Calculated properties

Ru (elemental ruthenium) [P6₃/mmc, no. 194], (0001) cleavage | r2SCAN meta-GGA (remark: this method missed its lab check; leaves out plastic flow and lattice trapping) | ideal brittle (Griffith) fracture toughness under mode I loading: 1.82 MPa m^0.5
reaction [Zn(H₂O)₆]²⁺ + C₂O₄²⁻ ⇌ [Zn(C₂O₄)(H₂O)₄] + 2 H₂O in aqueous solution, ligand, in any protonation state: oxalate | DLPNO-CCSD(T)/CBS//B3LYP-D4 plus ωB97M-V/SMD solvation with no outer waters (remark: the same calculation in ωB97M-V/SMD missed its lab check; the method's mean absolute error on like measurements is 9.5 log units) | log10 of the association constant at 25 °C: 15.1
Si(111) with a full layer of H, one on each top Si atom, etch step (*Si)SiCl3 → *SiCl + SiCl2(g) (SiCl2 leaving), surface area of 1.15 nm² per cell | rev-vdW-DF2//r2SCAN+rVV10 (remark: r2SCAN+rVV10 missed its lab check on barriers) | activation barrier: 1.67 eV | reverse barrier from the adsorbed products: 0.26 eV | highest overall barrier between any state and a later state, with the desorption step counted: 1.69 eV
4-atom Ti cluster on α-SiO₂(101) (cristobalite) with a surface F density of 4.9 nm⁻², lowest-energy flat-lying configuration | r2SCAN+rVV10 (remark: may include a change of the surface itself; its magnetic state differs between methods; the flat form isn't level) | closest Ti···Ti contact within the cluster: 2.33 Å | d_min(O_surf): 2.03 Å | total Bader charge of the cluster: 2.55 e | net spin magnetization of the cluster by Hirshfeld partitioning: 5.8 μB | cluster–support adhesion energy, E_adh (gas-phase cluster fixed in the adsorbed geometry as reference, positive for binding): 3.76 eV
a-In-Zn-O (cation ratio In:Zn = 1:1), O atom (bonded to 3 In and 1 Zn; 3.29 Å from the defect) at interstitial H (charge -1; as a hydroxyl; nearest metals Zn at 2.5 Å, Zn at 2.6 Å, Zn at 2.7 Å, In at 2.8 Å and Zn at 3.0 Å) | LAK on r2SCAN geometries (remark: such values missed their lab check; a learned potential made the glass; it may ionize in a larger cell; metals trap two of the electrons, and in HSE06 such forms are almost never as stable as charge +1; includes a lasting rearrangement of the glass) | electric quadrupole coupling constant C_Q of the O-17 nucleus: -1.03 MHz
ZrO₂, polar orthorhombic Pca21 structure, O sublattice 1.56% vacant with no charge compensation, stress: 0, cell: Zr₃₂O₆₃, polarization reversal path: lowest found without constraints, formula units switched: 32 | r2SCAN meta-GGA (remark: not checked against measurements; a path that begins at a vacancy wasn't tried) | ferroelectric switching energy barrier: 39.2 meV per formula unit
corundum (aluminium oxide), C(O)–Hᵢ, charge -1, C1 symmetry, local vibrational mode: the highest of 4, mainly a stretch of C-H | PBEsol at r2SCAN's lattice | harmonic vibrational frequency: 3084 cm^-1
a-In-Ga-O (cation ratio In:Ga = 1:2), In atom (with a share of the trapped electrons; neighbours O at 2.22, 2.27, 2.29, 2.31, 2.35 and 2.44 Å; nearest metal Ga at 2.62 Å; 2.78 Å from the defect) at interstitial H (charge -1; as a hydroxyl; nearest metals Ga at 2.3 Å, Ga at 2.6 Å, Ga at 2.7 Å, In at 2.8 Å and Ga at 3.1 Å) | r2SCAN meta-GGA (remark: a learned potential made the glass; metals trap two of the electrons, and in HSE06 such forms are almost never as stable as charge +1; includes a lasting rearrangement of the glass) | change in s-orbital occupation in the atomic sphere relative to the same atom in the defect-free structure: 0.06
an O vacancy in amorphous In-Ga oxide (In:Ga = 3:1), 180-atom sample no. 4, Fermi level at the conduction band minimum, against ½O2 | HSE06 hybrid DFT (remark: a learned potential made the glass; not checked against measurements; the highest saddle's energy is only estimated; corrected for the glass's own relaxation; a lower path may be missing) | formation plus migration energy for long-range diffusion, from the lowest-energy site, charge state +2: 2.31 eV
adsorbed F atom on amorphous HfO₂ (6.7 OH/nm²), areal density of adsorbates: 0.84 nm⁻² | r2SCAN+rVV10 (remark: one small patch, and a learned potential made the glass) | distortion energy of the surface on adsorption: 2.08 eV | adsorbate-surface interaction energy relative to the deformed fragments: -5.03 eV | nonlocal dispersion contribution to the adsorption energy: -0.07 eV | change in vibrational zero-point energy (ZPE) due to adsorption: 0.05 eV | harmonic wavenumber of the highest-frequency adsorbate mode: 514 cm^-1
gas-phase reaction ZrF2(OH)2 → ZrF2(OH) + OH | a collision-limit estimate on ωB97M-V//PBE0-D3(BJ) (remark: not checked against measurements) | log10 of the upper-bound first-order rate constant (s⁻¹) in the high-pressure limit at 200 °C: -41.3 | log10 of the upper-bound first-order rate constant (s⁻¹) in the high-pressure limit at 300 °C: -31.2 | log10 of the upper-bound first-order rate constant (s⁻¹) in the high-pressure limit at 400 °C: -24.0
Cl atom transfer from adsorbed SiCl₃F to the Si-terminated Mo₅Si₃(110) surface, leaving SiCl₂F* | rev-vdW-DF2 (remark: this method missed its lab check) | transition-state energy relative to the adsorbed reactant: 0.58 eV | ETS − E(gas-phase reactant): 0.19 eV
orthorhombic Pca2₁ Hf₀.₅Zr₀.₅O₂, biaxially strained (-2%) (001) film, one Hf₁₆Zr₁₆O₆₄ special quasi-random supercell, monodomain state, direction 1 the long axis and direction 3 the polar axis, with P measured from fluorite | DFT (PBEsol) (remark: not checked against measurements) | piezoelectric charge constant d33,f of a clamped film, perpendicular to the film plane: -2.01 pm/V
monoclinic (P21/c) ZrO2 with Al on 6.25% of the cation sites and compensating vacancies on 1.56% of the O sites, clamped to the polar phase's (001) plane at +1% biaxial strain, in its own lowest orientation, one quasi-random Zr30Al2O63 cell | r2SCAN meta-GGA (remark: not checked against measurements) | calculated energy gap (counting any defect levels): 4.2 eV
elementary step CH₃C* → CH₃* + C* on CoSi(100) with mixed Co/Si termination | rev-vdW-DF2 | breaking C–C bond length in the transition state: 2.19 Å | abs(ν_imag) at the TS, rigid slab: 470 cm^-1 | net Bader charge of the adsorbate at the transition state: -1.76 e | E_ZPE(TS) − E_ZPE(IS): -0.10 eV
gaseous As(NH2), name: amidoarsenic | B2GP-PLYP-D3(BJ)//ωB97X-D3(BJ) (remark: not checked against measurements; a ground state's spin is unsure) | vertical ionization energy: 7.77 eV | adiabatic ionisation energy: 7.46 eV | vertical electron affinity: 0.58 eV | EA_ad: 0.64 eV
ZnO (P63mc) at a doping level of 1.2×10²¹ cm⁻³ (2.78% substitution of O by Br), non-SOC calculation, ordered array of neutral impurities, host at its undoped r2SCAN lattice constants | TASK on r2SCAN geometries (remark: not checked against measurements) | EV(doped) − EV(undoped) with the host cores aligned: 0.008 eV | spectral weight PKm(k) of the valence band edge state: 91 % | Br-projected weight of the valence-band edge: 0.4 % | CBM shift upon doping, with host-core alignment: -0.039 eV | remaining spectral weight at the bottom of the conduction band: 97 % | fraction of the conduction band edge state on bromine: 0.9 %
lone Mo adatom on 3% biaxially compressed Cu(100) | DFT (PBEsol) (remark: not checked against measurements) | Ed (hopping, easiest direction): 0.504 eV
the reactant complex of the gas-phase protolysis RhCl3 + CH3OH → Rh(CH3O)Cl2 + HCl, singlet | ωB97X-D3(BJ) | Rh–Cl distance (bond broken in the reaction): 2.19 Å | MBO(Rh–Cl) for the bond broken during the reaction: 1.01 | H–O distance (bond broken in the reaction): 0.97 Å | MBO(H–O) for the bond broken during the reaction: 0.92 | rhodium–oxygen distance for the bond that the reaction forms: 2.14 Å | Mayer bond order of the new Rh–O bond made by the reaction: 0.32
Al [Fm-3m], in shear on (110) along [001], other stresses relaxed | r2SCAN meta-GGA | minimum acoustic wave modulus ρv_min² (17.5% shear strain): 13.8 GPa
h-zirconium ruthenium phosphide [P6̄2m, no. 189], r2SCAN-relaxed structure | LAK | ⟨vF⟩: 2.76 ×10⁵ m/s
non-crystalline Zr₂Al₂O₇, reaction Al-O + NH3 → Al-NH2 + H-O of one molecule with one Al-O bond, minimum over the sampled bonds of this type | r2SCAN+rVV10 (remark: this method missed its lab check on reaction energies; a learned potential made the glass; the search is unsure in glasses with a metal; the attacked bond doesn't fully break) | reaction energy relative to the gas-phase molecule and the pristine glass (negative = exothermic): 0.11 eV
amorphous Si₃N₄, surface groups: 4.3 NH₂/nm² + 4.3 NH/nm², reaction RuCpEt(CO)2 → RuC9H10O2* (in which the surface's Si-N bond parts; RuCpEt(CO)2 = dicarbonyl(cyclopentadienyl)(ethyl)ruthenium), 1.16 nm² supercell, gas pressure 10 Pa | transition-state theory on HSE06-D3(BJ)//r2SCAN+rVV10 (remark: r2SCAN+rVV10 missed its lab check on sticking probabilities; its edge-sharing tetrahedra may be unusually reactive; one patch of a glass that a learned potential made; the slab has a lower form) | Ea(from adsorbed state, 250 °C) in the Arrhenius rate law: 1.16 eV | log10[k(250 °C)/s⁻¹] for the adsorbed precursor state reacting: 0.0 | log10(k_rev/s⁻¹) at 250 °C: 1.0 | log10 of the forward turnover frequency in s⁻¹ at 250 °C, neglecting the reverse reaction: -5.9
CHCHCHC on Rh(111) | rev-vdW-DF2 | d(C_ads–Rh_surf), shortest: 1.94 Å | length of the longest C-C bond within the adsorbed species: 1.46 Å | longest C-H bond length in the adsorbate: 1.12 Å
GaN (gallium mononitride), Niᵢ center, charge +1, spin 1/2, about Cs symmetry, nucleus: Ga with 4 N at 1.93 to 1.95 Å, 3.84 Å from the atom with the most spin | PBEsol on HSE06 geometries (remark: the isotropic part lacks core polarization) | A_iso(⁶⁹Ga): -15.3 MHz | ⁶⁹Ga anisotropic hyperfine parameter b (A∥ = a + 2b): -0.81 MHz
AlMe2Cl adsorbed on AlN(0001), with three F for every four top Al atoms, molecular adsorption, coverage 1.00 nm⁻² | r2SCAN+rVV10 (remark: the slab has an unscreened polarization field; at best metastable, as a reacted form is lower in r2SCAN+rVV10; a bond of the surface opens) | distortion energy of the surface on adsorption: 1.67 eV | E_def(adsorbate): 1.90 eV | adsorbate-surface interaction energy relative to the deformed fragments: -6.95 eV | nonlocal dispersion contribution to the adsorption energy: -0.41 eV
stack of monoclinic HfO2(010) between Mo(110) electrodes with 5.6 more O per nm², interface index 2 | HSE06 hybrid DFT (remark: one small model of the interface; this method failed its lab check on electron barriers) | p-type Schottky barrier height (Fermi level to oxide VBM): 4.08 eV
gaseous TaOF2⁻, singlet, anion of: difluorooxotantalum | ωB97X-D3(BJ) | R_Ta–O: 1.736 Å | centre-to-ligand Ta–F distance: 1.923 Å | angle subtended at Ta by two F atoms: 133 degrees | F–Ta–O angle: 114 degrees
pristine (1̄11) facet of monoclinic-phase ZrO₂, ordered monolayer of the thiol C11H24S (R-SH → RS* + H*, R = undecyl, H* on a surface anion), packing density 2.25 molecules/nm², 1 per supercell | rev-vdW-DF2 (remark: this kind of calculation missed its lab check; such changes were mostly too negative) | coating-induced work function change Δφ from the vacuum level shift under flat-band conditions: -0.71 eV
amorphous mixed oxide of indium, gallium and zinc in the atomic proportions 4:1:1, O atom (bonded to 4 In at 2.10 to 2.23 Å), sample 2, generated by quenching, no defect introduced | r2SCAN meta-GGA (remark: such values missed their lab check; a learned potential made the glass; the sign means little, as η is near 1) | electric quadrupole coupling constant C_Q of the O-17 nucleus: -2.61 MHz | η (EFG): 0.97
restructured, hydroxylated h-La₂O₃(0001) surface bearing OH, after uptake of 6.7 HCl molecules per nm², surface area of 1.20 nm² per cell | r2SCAN+rVV10 (remark: a rebuilt layer, which a real surface needn't reach) | mean Bader charge before the modification, lifted surface La bonded to 2 Cl of the added atoms: 2.13 e | average Bader atomic charge after the modification, for lifted surface La bonded to 2 of the added Cl: 2.21 e | d_avg of uncleaved lanthanum–oxygen back bonds before the surface is modified (surface La subsequently raised and coordinated by 2 added Cl): 2.470 Å | mean d(La–O) of intact back bonds after modification (lifted surface La bearing 2 added Cl): 2.495 Å
reduced-density amorphous InGaZnO₄ (ρ = 4.75 g cm⁻³), O atom (bonded to 1 Ga and 2 Zn; 3.37 Å from the defect) at an O vacancy (charge 0; the missing O was bonded to 1 In and 3 Zn; nearest metals Zn at 1.6 Å, In at 1.6 Å, Zn at 2.3 Å, Zn at 3.0 Å and Zn at 3.1 Å) | LAK on r2SCAN geometries (remark: such values missed their lab check; a learned potential made the glass; includes a lasting rearrangement of the glass) | electric quadrupole coupling constant C_Q of the O-17 nucleus: 4.46 MHz